Computed values

We ran r²SCAN+rVV10 on the short-circuited WN(0001)/Pca2_1-Hf0.5Zr0.5O2(001)/WN(0001) heterostructure with each electrode terminated by its W plane (8-cation-layer film, cation-ordered, WN electrodes (NiAs structure) strained to the film's lattice, monodomain, sharp interfaces, polarization referenced to the cubic fluorite phase) (remark: not checked against measurements; the electrode is strained by up to 7.2%) and found that its out-of-plane polarization at the film center normalized to the bulk value is 101 %.
When an MFM capacitor at 0 V (ferroelectric: tetragonal P4mm KNbO3 (001), both electrodes: Pt (001)) (17 cation planes thick, ending in KO, fcc Pt strained to fit the film, abrupt single-domain model) is calculated with r²SCAN+rVV10 (remark: not checked against measurements), the out-of-plane polarization at the film center normalized to the bulk value is 73 %.
We ran r²SCAN+rVV10 on a shorted capacitor of polar (Pca21) ZrO2 (001) between Ru(0001) electrodes (8 cation planes thick, hcp Ru strained to fit the film, abrupt single-domain model, polarization counted from cubic fluorite) (remark: not checked against measurements; the electrode is strained by up to 5.5%) and found that its out-of-plane polarization at the film center normalized to the bulk value is 109 %.
We ran r²SCAN+rVV10 on a wurtzite AlN(0001) capacitor with short-circuited W(110) electrodes (tFE = 12 cation layers, W (bcc) strained to the FE, abrupt interfaces, single domain) (remark: not checked against measurements) and found that its out-of-plane polarization at the film center normalized to the bulk value is 101 %.
When a shorted capacitor of polar (Pca21) Hf0.5Zr0.5O2 (001) between W(110) electrodes (8 cation planes thick, ordered alloy, bcc W strained to fit the film, abrupt single-domain model, polarization counted from cubic fluorite, with 1/2 N added for each outermost cation at its top interface, polarized away from the top interface) is calculated with r²SCAN+rVV10 (remark: not checked against measurements), the out-of-plane polarization at the film center normalized to the bulk value is 104 %.
We ran r²SCAN+rVV10 on a wurtzite Zn0.67Mg0.33O(0001) capacitor with short-circuited Ir(111) electrodes (8 cation layers, ordered zigzag chains of the minority cation, mismatch taken up by straining the fcc Ir, abrupt interfaces, no domain walls) (remark: not checked against measurements; a band edge is near the Fermi level in r2SCAN+rVV10, so carriers may spill into the film) and found that its out-of-plane polarization at the film center normalized to the bulk value is 103 %.
When a shorted capacitor of wurtzite Al0.67Sc0.33N (0001) between Ir(110) electrodes (8 cation planes thick, ordered alloy with zigzag chains of the rarer cation, fcc Ir strained to fit the film, abrupt single-domain model) is calculated with r²SCAN+rVV10 (remark: not checked against measurements), the out-of-plane polarization at the film center normalized to the bulk value is 96 %.
We ran r²SCAN+rVV10 on a shorted capacitor of wurtzite Al0.67Sc0.33N (0001) on Ti-ended TiN(111) and under Ru(0001) (8 cation planes thick, ordered alloy with zigzag chains of the rarer cation, rock-salt TiN and hcp Ru strained to fit the film, abrupt single-domain model, polarized away from the top interface) (remark: not checked against measurements; the bottom electrode is strained by up to 5.6%) and found that its out-of-plane polarization at the film center normalized to the bulk value is 101 %.
When a shorted TiC/KNbO3/TiC ferroelectric capacitor (tetragonal P4mm film, all layers (001)-oriented) (17 cation planes thick, ending in NbO2, rock-salt TiC strained to fit the film, abrupt single-domain model) is calculated with r²SCAN+rVV10 (remark: not checked against measurements; the electrode is strained by up to 8.1%; carriers spilled into the film in r2SCAN+rVV10, so barriers and fields reflect a pinned band edge, not the interface), the out-of-plane polarization at the film center normalized to the bulk value is 80 %.
We ran r²SCAN+rVV10 on a wurtzite Al0.67Sc0.33N(0001) capacitor with short-circuited Au(111) electrodes (8 cation layers, ordered zigzag chains of the minority cation, mismatch taken up by straining the fcc Au, abrupt interfaces, no domain walls) (remark: not checked against measurements; an electrode reconstructed) and found that its out-of-plane polarization at the film center normalized to the bulk value is 95 %.
We ran r²SCAN+rVV10 on a shorted VN/BaTiO3/VN ferroelectric capacitor (tetragonal P4mm film, all layers (001)-oriented) (17 cation planes thick, ending in BaO, rock-salt VN strained to fit the film, abrupt single-domain model) (remark: not checked against measurements; carriers spilled into the film in r2SCAN+rVV10, so barriers and fields reflect a pinned band edge, not the interface) and found that its out-of-plane polarization at the film center normalized to the bulk value is 112 %.
We ran r²SCAN+rVV10 on a shorted capacitor of wurtzite AlN (0001) between Hf-ended HfN(111) electrodes (8 cation planes thick, rock-salt HfN strained to fit the film, abrupt single-domain model) (remark: not checked against measurements) and found that its out-of-plane polarization at the film center normalized to the bulk value is 103 %.
We ran r²SCAN+rVV10 on a ferroelectric o-phase (Pca21) Hf0.5Zr0.5O2 (111) layer between two grounded Ru (0001) contacts (6 cation planes thick, ordered alloy, hcp Ru strained to fit the film, abrupt single-domain model, polarization counted from cubic fluorite, with Nb in place of all the outermost cations and 1/2 O added for each outermost cation at its top interface, polarized toward the top interface) (remark: not checked against measurements; the film became distorted at an interface) and found that its out-of-plane polarization at the film center normalized to the bulk value is 110 %.
We ran r²SCAN+rVV10 on the RhAl(110)/w-GaN(0001)/RhAl(110) heterostructure under short-circuit boundary conditions (single-domain film of 8 cation layers, abrupt interfaces, CsCl-type RhAl coherently strained to the film) (remark: not checked against measurements; the electrode is strained by up to 7.4%) and found that its out-of-plane polarization at the film center normalized to the bulk value is 101 %.
When a wurtzite Al0.67Sc0.33N(0001) capacitor with short-circuited Rh(110) electrodes (8 cation layers, ordered zigzag chains of the minority cation, mismatch taken up by straining the fcc Rh, abrupt interfaces, no domain walls) is calculated with r²SCAN+rVV10 (remark: not checked against measurements; the electrode is strained by up to 5.0%), the out-of-plane polarization at the film center normalized to the bulk value is 94 %.
When a shorted ZrO2-based FeCAP (Pca21 phase, (111) orientation) with Pt(111) electrodes (MFM stack with abrupt interfaces, single-domain FE of 6 cation layers, FCC platinum strained to the FE lattice, P counted from nonpolar cubic fluorite) is calculated with r²SCAN+rVV10 (remark: not checked against measurements), the out-of-plane polarization at the film center normalized to the bulk value is 97 %.